the gas-phase dissociation WCp2H2 → WCp2H + H was studied in PBE0-D3(BJ)//ωB97X-D3(BJ) (remark: not checked against measurements), where its bond dissociation energy (BDE) at 0 K equals 3.01 eV.
the gas-phase dissociation SnPhCl3 → SnPhCl2 + Cl was studied in B2GP-PLYP-D3(BJ)//ωB97X-D3(BJ) (remark: not checked against measurements), where its bond dissociation energy (BDE) at 0 K equals 3.70 eV.
Within ωB97M-V//ωB97X-D3(BJ), the unimolecular decomposition of As(O)H₂(g) to As(O)H(g) and H(g) (remark: not checked against measurements) is found to have a bond dissociation energy (BDE) at 0 K of 1.64 eV.
the gas-phase dissociation Zr(MeCp)2Me(OMe) → Zr(MeCp)2(OMe) + CH3 was studied in r2SCAN-D4//ωB97X-D3(BJ) (remark: not checked against measurements), where its bond dissociation energy (BDE) at 0 K equals 2.30 eV.
the unimolecular decomposition of OsO₃F(g) to OsO₃(g) and F(g) was studied in B2GP-PLYP-D3(BJ)//ωB97X-D3(BJ) (remark: not checked against measurements), where its bond dissociation energy (BDE) at 0 K equals 2.47 eV.
Within r2SCAN-D4//ωB97X-D3(BJ), the gas-phase dissociation SiMe(OH)2 → Si(OH)2 + CH3 (remark: not checked against measurements) is found to have a bond dissociation energy (BDE) at 0 K of 1.83 eV.
the gas-phase dissociation AlH2(NEtMe) → AlH(NEtMe) + H was studied in r2SCAN-D4//ωB97X-D3(BJ) (remark: not checked against measurements), where its bond dissociation energy (BDE) at 0 K equals 3.44 eV.
Within ωB97M-V//ωB97X-D3(BJ), the gas-phase dissociation C3F8 → i-C3F7 + F (parent molecule: octafluoropropane) (remark: not checked against measurements) is found to have a bond dissociation energy (BDE) at 0 K of 5.00 eV.
the gas-phase dissociation NEt2 → NEt + C2H5 (parent molecule: diethylaminyl radical) was studied in PBE0-D3(BJ)//ωB97X-D3(BJ) (remark: not checked against measurements), where its bond dissociation energy (BDE) at 0 K equals 3.08 eV.
the gas-phase dissociation GaMe(NHMe) → GaMe + NHMe was studied in r2SCAN-D4//ωB97X-D3(BJ) (remark: not checked against measurements), where its bond dissociation energy (BDE) at 0 K equals 1.85 eV.
the gas-phase dissociation GeHMeCl2 → GeMeCl2 + H was studied in CCSD(T)//ωB97X-D3(BJ) (remark: not checked against measurements), where its bond dissociation energy (BDE) at 0 K equals 3.48 eV.
the gas-phase dissociation ZrCl(OEt) → Zr(OEt) + Cl was studied in ωB97M-V//ωB97X-D3(BJ) (remark: not checked against measurements; a ground state's spin is unsure), where its bond dissociation energy (BDE) at 0 K equals 5.08 eV.
the gas-phase dissociation CoCp2 → CoCp + Cp was studied in ωB97M-V//ωB97X-D3(BJ) (remark: not checked against measurements; a ground state's spin is unsure), where its bond dissociation energy (BDE) at 0 K equals 3.51 eV.
Within r2SCAN-D4//ωB97X-D3(BJ), the gas-phase dissociation RuCl2Br2 → RuClBr2 + Cl (remark: not checked against measurements) is found to have a bond dissociation energy (BDE) at 0 K of 2.66 eV.
the gas-phase dissociation PbOF → PbF + O was studied in r2SCAN-D4//ωB97X-D3(BJ) (remark: not checked against measurements), where its bond dissociation energy (BDE) at 0 K equals 2.90 eV.
Within r2SCAN-D4//ωB97X-D3(BJ), the gas-phase dissociation MgCl(OEt) → Mg(OEt) + Cl (remark: not checked against measurements) is found to have a bond dissociation energy (BDE) at 0 K of 4.72 eV.
the gas-phase dissociation BMe3(NCMe) → BMe2(NCMe) + CH3 (NCMe: acetonitrile) was studied in r2SCAN-D4//ωB97X-D3(BJ) (remark: not checked against measurements), where its bond dissociation energy (BDE) at 0 K equals 2.25 eV.
the gas-phase dissociation Hmmp → (CH3)2COH + CH2OMe (parent molecule: 1-methoxy-2-methyl-2-propanol) was studied in CCSD(T)//ωB97X-D3(BJ) (remark: not checked against measurements), where its bond dissociation energy (BDE) at 0 K equals 3.61 eV.
the unimolecular decomposition of RuBr₃(g) to RuBr₂(g) and Br(g) was studied in r2SCAN-D4//ωB97X-D3(BJ) (remark: not checked against measurements), where its bond dissociation energy (BDE) at 0 K equals 2.39 eV.
the gas-phase dissociation AlCl2(SH) → AlCl(SH) + Cl was studied in CCSD(T)//ωB97X-D3(BJ) (remark: not checked against measurements), where its bond dissociation energy (BDE) at 0 K equals 4.98 eV.
Within ωB97M-V//ωB97X-D3(BJ), the unimolecular decomposition of InHFCl(g) to InFCl(g) and H(g) (remark: not checked against measurements) is found to have a bond dissociation energy (BDE) at 0 K of 2.91 eV.
the gas-phase dissociation AlCpH2 → AlCpH + H was studied in ωB97M-V//ωB97X-D3(BJ) (remark: not checked against measurements), where its bond dissociation energy (BDE) at 0 K equals 3.40 eV.
Within r2SCAN-D4//ωB97X-D3(BJ), the unimolecular decomposition of AlF₂I(g) to AlFI(g) and F(g) (remark: not checked against measurements) is found to have a bond dissociation energy (BDE) at 0 K of 6.40 eV.
Within PBE0-D3(BJ)//ωB97X-D3(BJ), the gas-phase dissociation Hf(NMe2)(OH)3 → Hf(OH)3 + NMe2 (remark: not checked against measurements) is found to have a bond dissociation energy (BDE) at 0 K of 3.81 eV.
Within r2SCAN-D4//ωB97X-D3(BJ), the gas-phase dissociation SiF2(OiPr) → SiF2 + OiPr (remark: not checked against measurements) is found to have a bond dissociation energy (BDE) at 0 K of 3.07 eV.
Within B2GP-PLYP-D3(BJ)//ωB97X-D3(BJ), the gas-phase dissociation Ru(MeCp)(NH2) → Ru(MeCp) + NH2 (remark: not checked against measurements) is found to have a bond dissociation energy (BDE) at 0 K of 4.06 eV.
the gas-phase dissociation Ga(O2CH)2 → Ga(O2CH) + O2CH was studied in PBE0-D3(BJ)//ωB97X-D3(BJ) (remark: not checked against measurements), where its bond dissociation energy (BDE) at 0 K equals 2.27 eV.
the unimolecular decomposition of WO₂H(g) to WO₂(g) and H(g) was studied in CCSD(T)//ωB97X-D3(BJ) (remark: not checked against measurements; some of this molecule's thresholds have a large triples correction), where its bond dissociation energy (BDE) at 0 K equals 3.24 eV.
Within PBE0-D3(BJ)//ωB97X-D3(BJ), the gas-phase dissociation WCl5(NCMe) → WCl4(NCMe) + Cl (NCMe: acetonitrile) (remark: not checked against measurements) is found to have a bond dissociation energy (BDE) at 0 K of 2.59 eV.
Within PBE0-D3(BJ)//ωB97X-D3(BJ), the loss of OH from VO(OH) to give VO in the gas phase (remark: not checked against measurements) is found to have a bond dissociation energy (BDE) at 0 K of 4.26 eV.
Within r2SCAN-D4//ωB97X-D3(BJ), the gas-phase atomization of ZrH to Zr + H (remark: not checked against measurements; a ground state's spin is unsure; an atom's spin-orbit lowering may be too small) is found to have a bond dissociation energy (BDE) at 0 K of 2.89 eV.
Within B2GP-PLYP-D3(BJ)//ωB97X-D3(BJ), the unimolecular decomposition of CrO₂F(g) to CrO₂(g) and F(g) (remark: not checked against measurements; the double hybrid and the other functionals disagree; spin-contaminated) is found to have a bond dissociation energy (BDE) at 0 K of 3.33 eV.